{"formula": "MoV2Si", "sg": "Ama2", "xc": "DFT-PBEsol", "lowest zone-center optical phonon frequency (negative if imaginary) [cm^-1]": 189.8}